{"compound": "rutile-type zirconia", "method": "DFT-r2SCAN", "density [g/cm³]": 5.30, "cohesive energy [eV/atom]": 7.47, "experimental value": "ZrO2 (phase not stated): density = 6.1 g/cm³ (structural zirconia ceramic), cohesive energy = 7.6 eV per atom"}
{"compound": "WK3N3", "space_group": "C2/m", "method": "DFT-r2SCAN", "density [g/cm³]": 4.01, "energy above competing phases [meV/atom]": 74, "cohesive energy [eV/atom]": 4.07}
{"compound": "AlZn2Rh", "space_group": "Fm-3m", "method": "DFT-r2SCAN", "density [g/cm³]": 7.88, "energy above competing phases [meV/atom]": 294, "cohesive energy [eV/atom]": 3.28, "states at Fermi level [per eV per atom]": 0.33}
{"compound": "Mn2Ni3Mg8O13", "space_group": "P1", "method": "r2SCAN+U", "density [g/cm³]": 4.62, "energy above competing phases [meV/atom]": 22}
{"compound": "Ba4ZrO6", "space_group": "R-3c", "method": "DFT-r2SCAN", "density [g/cm³]": 6.05, "energy above competing phases [meV/atom]": 53, "cohesive energy [eV/atom]": 5.91}
{"compound": "Sc3AlN", "space_group": "Pm-3m", "method": "DFT-r2SCAN", "density [g/cm³]": 3.42, "energy above competing phases [meV/atom]": -81, "cohesive energy [eV/atom]": 5.29, "states at Fermi level [per eV per atom]": 0.48}
{"compound": "GeSiB23As23", "space_group": "Cm", "method": "r2SCAN+rVV10", "density [g/cm³]": 5.16, "cohesive energy [eV/atom]": 4.76}
{"compound": "Sc3Zr2N5", "space_group": "C2/m", "method": "DFT-r2SCAN", "density [g/cm³]": 5.53, "energy above competing phases [meV/atom]": 4, "cohesive energy [eV/atom]": 6.86, "states at Fermi level [per eV per atom]": 0.21}
{"compound": "BaSr3OTe3", "space_group": "P4/nmm", "method": "DFT-r2SCAN", "density [g/cm³]": 4.69, "energy above competing phases [meV/atom]": 124, "cohesive energy [eV/atom]": 4.31}
{"compound": "Zn2NiSm", "space_group": "Cmcm", "method": "DFT-r2SCAN", "density [g/cm³]": 8.19, "energy above competing phases [meV/atom]": -9, "states at Fermi level [per eV per atom]": 0.45}
{"compound": "RuY4Ge8", "space_group": "P-1", "method": "DFT-r2SCAN", "density [g/cm³]": 6.47, "energy above competing phases [meV/atom]": -42, "cohesive energy [eV/atom]": 4.88, "states at Fermi level [per eV per atom]": 0.40}
{"compound": "BeGeAs2", "space_group": "Pmc2_1", "method": "DFT-r2SCAN", "density [g/cm³]": 4.86, "energy above competing phases [meV/atom]": 15, "cohesive energy [eV/atom]": 3.58}
{"compound": "AgMgAs", "space_group": "F-43m", "method": "DFT-r2SCAN", "density [g/cm³]": 5.54, "cohesive energy [eV/atom]": 2.87, "states at Fermi level [per eV per atom]": 0.002}
{"compound": "NiMg4O5", "space_group": "P-3m1", "method": "r2SCAN+U", "density [g/cm³]": 4.22, "energy above competing phases [meV/atom]": 11}
{"compound": "ordered Ge0.5Si0.5Te", "space_group": "R3m", "method": "r2SCAN+rVV10", "density [g/cm³]": 5.68, "cohesive energy [eV/atom]": 3.37}
{"compound": "CuBF5", "space_group": "C2/c", "method": "r2SCAN+U+rVV10", "density [g/cm³]": 3.43, "energy above competing phases [meV/atom]": -39}